DFT results

When trigonal Ga1 H1 Li1 Sb1 (space group P3m1) is calculated with TASK, the electron band mass is 0.29 mₑ.
When monoclinic Al1 B1 N2 (space group Pc) is calculated with HSE06 hybrid DFT, the computed lowest direct band-gap energy E_dir is 4.471 eV.